{"formula": "α-cristobalite SiO2(101) with 4.9 NH2 per nm²", "case": "etch step (*O)2SiF2 + HF(g) + H2O(g) → (*O)SiF3 + *OH + H2O(g) (HF breaking the Si-O back bond, with H2O as the proton's relay; once the site has reacted with 1 HF), 1.63 nm² cell", "xc": "r2SCAN+rVV10", "remark": "not checked against measurements; the surface is metastable, as it has a lower form", "energy of co-adsorption of both molecules prior to reaction (exothermic negative) [eV]": -1.34, "energy of the separated products relative to the separated reactants [eV]": -0.32, "reaction energy from separated reactants to separated products at the most favorable site found [eV]": -0.50, "ΔE (separated reactants → adsorbed products) [eV]": -1.01}
{"formula": "amorphous Si3N4 with 4.3 F and 4.3 NH per nm²", "case": "etch step (*N)2(*NH)SiF + HF(g) + NH3(g) → (*N)(*NH)SiF2 + *NH + NH3(g) (HF breaking the Si-N back bond (to *N), with NH3 as the proton's relay), at the Si that starts bonded to F at 1.59, N at 1.69, N at 1.80 and N at 1.84 Å, whose 1.84 Å bond breaks, 1.16 nm² cell", "xc": "rev-vdW-DF2//r2SCAN+rVV10", "remark": "not checked against measurements; one patch of a glass that a learned potential made; one site of one small amorphous model; the surface is metastable, as it has a lower form", "energy of co-adsorption of both molecules prior to reaction (exothermic negative) [eV]": -1.39}
{"formula": "Si(100)-(2×1), with one H on each dimer atom", "case": "etch step (*Si)2(*SiH)SiF + HF(g) + H2O(g) → (*Si)(*SiH)SiF2 + *SiH + H2O(g) (HF breaking the Si-Si back bond, with H2O as the proton's relay; doped with As; As in place of a subsurface Si, two bonds from the site), 1.18 nm² cell", "xc": "RPBE//r2SCAN+rVV10", "remark": "not checked against measurements; a state is metallic, and so sensitive to the k-mesh", "energy of co-adsorption of both molecules prior to reaction (exothermic negative) [eV]": -0.28, "reaction energy from separated reactants to separated products at the most favorable site found [eV]": -0.30}
{"formula": "(110) surface of germanium with every outermost atom terminated by a single hydrogen atom", "case": "etch step (*Ge)(*GeH)2Ge(OH) + H2O(g) + H2O(g) → (*Ge)(*GeH)Ge(OH)2 + *GeH2 + H2O(g) (H2O breaking the Ge-Ge chain bond, with a second H2O as the proton's relay), cell area 1.36 nm²", "xc": "r2SCAN+rVV10", "remark": "not checked against measurements", "energy of co-adsorption of both molecules prior to reaction (exothermic negative) [eV]": -0.90, "energy of the separated products relative to the separated reactants [eV]": 0.85, "ΔE (separated reactants → adsorbed products) [eV]": 0.53, "desorption energy E_des of the volatile product [eV]": 0.31}
{"formula": "amorphous Si₂N₂O with surface concentrations [NH₂] = 1.7 nm⁻², [OH] = 3.4 nm⁻² and [NH] = 3.4 nm⁻²", "case": "etch step (*N)(*O)2Si(NH2) + HF(g) + HF(g) → (*O)2SiF(NH2) + *NH + HF(g) (HF breaking the Si-N back bond, with a second HF as the proton's relay), cleavage of the 1.72 Å bond of the Si initially coordinated by O at 1.63 and 1.64 Å and N at 1.71 and 1.72 Å, cell area 1.18 nm²", "xc": "rev-vdW-DF2//r2SCAN+rVV10", "remark": "not checked against measurements; one patch of a glass that a learned potential made; one site of one small amorphous model; the surface is metastable, as it has a lower form", "energy of co-adsorption of both molecules prior to reaction (exothermic negative) [eV]": -1.72, "reaction energy from separated reactants to separated products at the most favorable site found [eV]": -0.53}